First-principles data

## Ca$_{2}$PdO$_{2}$Cl$_{2}$ [#139]
SevenNet-0 (machine-learned potential) results
remark: without LO-TO splitting
highest zone-center phonon frequency: 556 cm-1